Crystal, Symmetry, System, Functional, Unit-cell parameter a [Å], Lattice constant b [Å], c lattice constant [Å], ⟨d⟩ from the doped site to its 6 NNs [Å], ΔV/V (per-atom volumes) [%]
NaYP2O7, P2_1, "Zn-for-Na substitution (Zn_Na), 1 out of 4", DFT (PBEsol), 7.101, 5.346, 8.704, 2.599, 0.373